Al–F bond scission of AlF* to Al* + F* over Mo(111) by optB88-vdW//rev-vdW-DF2 (remark: the same calculation in rev-vdW-DF2 missed its lab check) => forward activation barrier from the adsorbed reactant 0.39 eV, transition-state energy relative to the gas-phase reactant -2.59 eV
monoclinic O2Zr, interstitial N atom, charge +3, atom: Zr with 7 O at 2.00 to 2.34 Å and 1 N at 2.70 Å, 2.7 Å from the defect by r2SCAN => Zr Bader charge q (ground state) 2.60 e, shift in the QTAIM atomic charge of Zr from its value in the defect-free crystal -0.06 e
OH-terminated α-cristobalite SiO2(101) bearing 4.9 single Si–OH groups per square nanometer, O atom (bonded to C and Al; accepting an H bond from O; one of 2 alike) of intact adsorbed Al(OMe)3, areal coverage of 0.61 per square nanometer by HSE06 ΔSCF on r2SCAN+rVV10 geometries (remark: its lab check passed, but had no case like this) => O 1s binding energy (referenced to the vacuum level of the adsorbate-free surface, calibrated to one measured line) 537.01 eV, ΔEB(O 1s) relative to the substrate line -0.94 eV
a shorted capacitor of tetragonal (P4mm) PbTiO3 (001) between Pt(001) electrodes, 17 cation planes thick, ending in TiO2, fcc Pt strained to fit the film, abrupt single-domain model, with Zr in place of all the outermost cations at its top interface by TASK on r2SCAN+rVV10 geometries (remark: not checked against measurements; a band edge is near the Fermi level in r2SCAN+rVV10, so carriers may spill into the film) => difference in average electron barrier height of the two interfaces (polarization up minus down) 1.00 eV
a-InGaZnO4 at a low density of 4.75 g/cm³, O atom (bonded to 2 In and 1 Ga; 2.91 Å from the defect) at interstitial H (charge -1; as a hydroxyl; nearest metals Zn at 2.6 Å, In at 2.8 Å, In at 2.8 Å, Zn at 2.9 Å and Zn at 3.1 Å) by r2SCAN (remark: such values missed their lab check; a learned potential made the glass; it may ionize in a larger cell; metals trap two of the electrons, and in HSE06 such forms are almost never as stable as charge +1) => ¹⁷O C_Q 4.31 MHz, EFG asymmetry parameter η 0.55
tetragonal O3PbTi [No. 99], interstitial Cu atom, μi = μi(pure element) for every species by r2SCAN with HSE06 band edges (remark: a lower state may be missing; not checked against measurements) => formation energy with the Fermi level at midgap 1.85 eV, energetically most favorable charge state, Fermi level halfway between VBM and CBM 2 e
bare Ru(0001) versus amorphous Si3N4 with 4.3 F and 4.3 NH per nm², initial uptake of RuO4 with no inhibitor, precursor at 10 Pa by transition-state theory on rev-vdW-DF2//r2SCAN+rVV10 (no better than guessing on published processes) (remark: this method missed its lab check on sticking probabilities; first steps on ideal surfaces, not a film's selectivity; one patch of a glass that a learned potential made; the slab has a lower form; this approach missed its lab check on selectivity; uptake on Ru(0001) may be too high; uptake on fluorinated Si3N4 may be too high) => log10 of the uptake rate on Ru(0001) over that on fluorinated Si3N4 (150 °C) 11.6, log10 of the uptake rate on Ru(0001) over that on fluorinated Si3N4 (250 °C) 10.2, log10 of the uptake rate on Ru(0001) over that on fluorinated Si3N4 (350 °C) 9.9
Li and Zr co-doped wurtzite GaN (2.08% and 4.17% of cation sites, respectively), σ = 0, single SQS configuration, Ga45Zr2LiN48 by r2SCAN+rVV10 (remark: not checked against measurements) => lattice constant a 3.197 Å, lattice constant c 5.183 Å
reaction Al(acac)* → Al* + acac* on Al-terminated θ-CuAl2(001) precovered with 10.9 O per nm², 1.46 nm² cell, acac: acetylacetonate by optB88-vdW//rev-vdW-DF2 (remark: the same calculation in rev-vdW-DF2 missed its lab check on clean surfaces' barriers; the surface itself rearranges; the layer has a lower arrangement that the search missed; the saddle has no imaginary mode on a rigid slab; counts from the reactant's rearranged layer; the top may be too high, as its layer is in a higher form than the reactant's; may include a further rebuilding of the surface; the barrier may be too low, as DFT didn't follow the whole path) => Ea,rev (from separately adsorbed products) 2.77 eV
dissociative electron attachment to gas-phase GeCl3(OCH2CF3) producing GeCl3⁻ and OCH2CF3 by PBE0-D3(BJ)//ωB97X-D3(BJ) (remark: not checked against measurements) => thermodynamic threshold energy at 0 K -0.33 eV
wz-GaN with a cation-site Lu concentration of 16.7%, (0001)-oriented film at -3% biaxial strain, single Ga40Lu8N48 special quasirandom structure by r2SCAN+rVV10 => unit-cell volume per cation site 23.24 Å³, lattice parameter ratio c/a 1.689, mean wurtzite internal parameter u 0.3709, average in-plane stress (positive = tensile, negative = compressive) -11.5 GPa
Y on Hf's site near the interface of monoclinic HfO2(001) on amorphous SiO2, 0.9 Å into the monoclinic HfO2 from interface 2, at a site bonded to 7 O by HSE06 (remark: one site in one model; a metastable level; this method missed its lab check) => (+1/0) charge transition level above the VBM of monoclinic HfO2 1.54 eV, (+1/0) CTL below the CBM of m-HfO2 4.14 eV, Fermi level above the amorphous SiO2 VBM at which charge states +1 and 0 have equal formation energy 2.15 eV, Ec − E(+1/0), amorphous SiO2 5.32 eV, (0/-1) charge transition level above the VBM of monoclinic HfO2 1.45 eV, (0/-1) CTL below the CBM of m-HfO2 4.23 eV
SiFN(CH3)2* → N(CH3)2* + SiF* step on the Si-terminated PtSi(011) surface, indexed with b < a < c by rev-vdW-DF2 (remark: this method missed its lab check) => forward activation barrier from the adsorbed reactant 0.58 eV
dissociation of Ni(CH3NC(CH2)NCH3)* into Ni* and CH3NC(CH2)NCH3* on Si-terminated NiSi2(111) by rev-vdW-DF2 => stretched Ni-N bond length in the TS geometry (bond breaking) 2.09 Å, ν‡ (magnitude of the imaginary frequency, fixed slab) 69 1/cm, transition-state net Bader charge of the adsorbate -1.24 e, change in forward activation energy on including zero-point energy -0.02 eV
Al2O3 in its bulk form [R-3c], etch reaction 1/2 Al2O3(s) + 3 HCl(g) + 2 NH3(g) → AlCl3(NH3)2(g) + 1.5 H2O(g) by ωB97M-V//r2SCAN+rVV10 (remark: only r2SCAN+rVV10 has a lab check's verdict) => energy change of the overall reaction per etched atom -1.03 eV
Lu2Ni2In [Cmmm], r2SCAN structure, axes c < a < b by LAK + Boltzmann transport with a constant mean free path (remark: the same calculation in r2SCAN missed its lab check; a component's sign depends on the scattering that is assumed; so anisotropic that a polycrystal's value can lie far from the mean) => ordinary RH at 295 K (H ∥ a, low-field limit, negative if electron-like) -4.08 ×10⁻¹⁰ m³/C, 295 K ordinary Hall coeff. (low field, B along b, − for electrons, + for holes) 0.250 ×10⁻¹⁰ m³/C, low-field ordinary RH (295 K, H ∥ c) 0.231 ×10⁻¹⁰ m³/C, direction-averaged ordinary low-field Hall coefficient RH at 295 K (negative for electrons) -1.20 ×10⁻¹⁰ m³/C
reaction Ir(MeCp)(chd)* → Ir(MeCp)* + chd* on Ir(111), chd: 1,3-cyclohexadiene by rev-vdW-DF2 (remark: this method puts whole depositions too far uphill) => reaction energy at infinite separation of the adsorbed species -3.13 eV
Si–O bond cleavage in Si(OH)3-OSiH3 (a cluster model of SiO2) by F⁻ in aqueous solution, explicit solvation by 2 further H2O, 1 mol dm⁻³ etchant, by an associative mechanism by PBE0-D3(BJ)/SMD//B3LYP-D4 (remark: this method missed its lab check) => ΔG of the reactant complex vs. separated reactants (25 °C) -7.2 kJ/mol, ΔG_TS1 relative to the sum of the isolated reactants (Si–F bond making, T = 25 °C) 28.2 kJ/mol, ΔG of the adduct intermediate with respect to the separate reactants at 25 °C 14.4 kJ/mol, Gibbs free energy of TS2 (Si–O bond cleavage) relative to the separated reactants at 25 °C 44.1 kJ/mol, free energy of the product complex with respect to the isolated reactants at 25 °C 7.2 kJ/mol
gas-phase reaction Al(CH3CH(CH2)CH3)2(dmap) → AlH(CH3CH(CH2)CH3)(dmap) + CH3C(CH2)CH3, dmap: 1-dimethylamino-2-propoxide by transition-state theory on PBE0-D3(BJ) with Lindemann falloff (remark: the same calculation in ωB97M-V missed its lab check on main-group rates) => base-10 logarithm of the reaction rate constant in s⁻¹ at 300 °C in N2 at 100 Pa -2.4
cubic diamond (C), substitutional Mg impurity neighboring a substitutional B impurity, lowest-energy configuration for each charge state by HSE06 => formation energy change ΔE_form at the VBM for defect charge -1 and a -1.5% hydrostatic change in cell volume 496 meV, formation energy change ΔE_form at the VBM for defect charge -1 and a +1.5% hydrostatic change in cell volume -491 meV, ΔEf at -2% biaxial strain in the (001) plane, lowest-energy defect orientation, q = -1, EF = E_VBM 969 meV, ΔEf at +2% biaxial strain in the (001) plane, lowest-energy defect orientation, q = -1, EF = E_VBM -1450 meV, formation enthalpy change of the defect in charge state -1 with uniaxial loading along [110] to -1% strain, preferred orientation, Fermi energy at the valence-band edge 174 meV, formation enthalpy change of the defect in charge state -1 with uniaxial loading along [110] to +1% strain, preferred orientation, Fermi energy at the valence-band edge -400 meV
InP [F-43m], Bi on P's site at the intrinsic stacking fault on (111), charge 0, relative to its site in the bulk by PBEsol on rescaled r2SCAN geometries (VASP) (remark: not checked against measurements) => relative energy of the site in a hexagonally stacked layer 0.4 Å from the fault centre towards the anion-terminated face -0.006 eV, E_seg (hexagonal stacking, 3.0 Å from the fault midplane toward the cation face) -0.007 eV
loss of one H atom from adsorbed NH2NH to the Ru(0001) surface, leaving NHNH* and H*, at an oxygen precoverage of 11.8 atoms per nm², in-plane cell area 1.02 nm² by harmonic transition-state theory on optB88-vdW//rev-vdW-DF2 (remark: the same calculation in rev-vdW-DF2 missed its lab check on clean surfaces' barriers) => decadic logarithm of the forward rate coefficient in s⁻¹ at 200 °C -2.7, decadic logarithm of the forward rate coefficient in s⁻¹ at 300 °C 0.1, decadic logarithm of the forward rate coefficient in s⁻¹ at 400 °C 2.0, log10 of the backward rate constant in site⁻¹ s⁻¹ at 300 °C and unit coverages 7.4
GaSb, H-for-Sb substitution, charge state -2, off-site H (interstitial–vacancy-like), free-carrier scattering neglected, defect concentration 1×10²⁰ cm⁻³ by r2SCAN + T-matrix and Boltzmann transport (remark: this method missed its lab check on dopants that give free carriers; rough, as an atom is too loosely held to be harmonic) => mean phonon-defect scattering rate τ⁻¹ at 0.5 THz from the mass perturbation VM alone 0.052 ns⁻¹, mean phonon-defect scattering rate τ⁻¹ at 1 THz from the mass perturbation VM alone 0.86 ns⁻¹, mean phonon-defect scattering rate τ⁻¹ at 1.5 THz from the mass perturbation VM alone 7.2 ns⁻¹, mean phonon-defect scattering rate τ⁻¹ at 2 THz from the mass perturbation VM alone 32 ns⁻¹, mean phonon-defect scattering rate τ⁻¹ at 3 THz from the mass perturbation VM alone 31 ns⁻¹
a-In–Ga–Zn–O with cation ratio In:Ga:Zn = 4:1:1, O atom (bonded to 3 In and 1 Ga; 2.48 Å from the defect) at an O vacancy (charge 0; the missing O was bonded to 2 In and 2 Ga; nearest metals Ga at 1.5 Å, Ga at 1.7 Å, In at 2.3 Å, In at 2.4 Å and Ga at 3.4 Å) by HSE06 on r2SCAN geometries (remark: such values missed their lab check; a learned potential made the glass; the structure isn't a minimum in HSE06) => ¹⁷O C_Q 3.13 MHz
a-In–Ga–Zn–O with cation ratio In:Ga:Zn = 1:1:4, Ga atom (bonded to 5 O; to 4 O without the defect; 2.97 Å from the defect) at an O vacancy holding two H (charge 0; as two H on metals; the missing O was bonded to 2 Ga and 1 Zn; nearest metals Zn at 1.9 Å, Ga at 1.9 Å, Ga at 2.1 Å, Ga at 3.0 Å and Ga at 3.1 Å) by LAK on r2SCAN geometries (remark: such values missed their lab check; a learned potential made the glass; includes a lasting rearrangement of the glass; the sign means little, as η is near 1) => C_Q (e²qQ/h) of ⁷¹Ga 10.0 MHz
wurtzite AlN with Sc on 41.7% of the cation sites, stress-free, one quasi-random Al28Sc20N48 cell by r2SCAN+rVV10 => lattice constant a 3.308 Å, lattice constant c 4.976 Å
amorphous Ga-Zn-O with Ga:Zn = 1:2, Ga atom (bonded to 5 O at 1.87 to 2.08 Å), defect-free quenched configuration #1 by LAK on r2SCAN geometries (remark: such values missed their lab check; a learned potential made the glass) => C_Q (e²qQ/h) of ⁷¹Ga -11.0 MHz
metal/barrier/metal stack of bcc Mo(110), 15 atomic planes of N-terminated NaCl-structure TiN(111), and bcc Mo(110), listed bottom to top, 10:9:10 surface-cell match, strain ≤ 0.9%, close-packed rows parallel by r2SCAN + Landauer transport (remark: this method missed its lab check on sharp joins of pure metals; an idealized interface) => area-specific resistance 2.23 fΩ m², electron reflection coefficient R (mean) 71.9 %, Landauer conductance per unit area 0.3219 ×10¹⁵ S/m²
free pair of neutral oxygen and tungsten atoms, lowest state found, impact parameter b = 0, vs. Ecm by scalar-relativistic r2SCAN (remark: not checked against measurements) => r_min at 300 eV 0.676 Å, r_min at 1000 eV 0.4773 Å, r_min at 3000 eV 0.3248 Å
InN [No. 186], c-type screw dislocation threading along [0001], b = [0001], line direction [0001], lowest-energy core found, dislocation dipole with 20 Å core separation by r2SCAN (remark: not checked against measurements; the cell has little or no gap, so it may not be converged) => shortest In-N bond length at the dislocation core 2.12 Å, longest In–N bond length in the core 2.48 Å, d_min(In-In) at the core 2.71 Å, maximum In–In bond length at the dislocation core 2.76 Å, N–N bond distance in the core 1.18 Å
amorphous In-Ga-Zn oxide (In:Ga:Zn = 5:1:6), O atom (neighbours Ga at 1.80 Å (which has 3 O), Zn at 2.10 Å (4 O), In at 2.32 Å (6 O), In at 2.34 Å (6 O); 2.58 Å from the defect) at an O vacancy (charge +1; the missing O was bonded to 1 In, 1 Ga and 2 Zn; nearest metals Ga at 1.7 Å, Zn at 1.8 Å, Zn at 2.0 Å, In at 2.6 Å and Zn at 3.3 Å) by LAK on r2SCAN geometries (remark: not checked against measurements; a learned potential made the glass; this form is never the stable one in HSE06) => ¹⁷O isotropic hyperfine coupling constant -28.4 MHz, smallest-magnitude principal value of the ¹⁷O hyperfine tensor -18.1 MHz, ¹⁷O hyperfine coupling Ayy (intermediate-magnitude principal value) -18.7 MHz, principal value of A(¹⁷O) with the largest magnitude -48.5 MHz
the aqueous cleavage of the Ga-P bond of Ga(OH)2(H2O)-PH2 (a cluster model of GaP) by OH⁻, no further explicit waters, etchant at 1 mol/L, hydrolysis by DLPNO-CCSD(T)/CBS//B3LYP-D4 plus ωB97M-V/SMD solvation (remark: this method missed its lab check; the metal has fewer neighbors than in many solids, so may react far more easily than its film; the metal may hold too few waters; with so few waters the separated reactants lie too high, so the etchant seems too reactive; ωB97M-V's barriers on metals are below measured ones) => ΔG‡ at 25 °C (maximum rise in G from the reactants or any prior minimum) 99.8 kJ/mol, decadic logarithm of the Eyring–Polanyi rate per bond in s⁻¹ at 25 °C with etchant at 1 mol dm⁻³ -4.7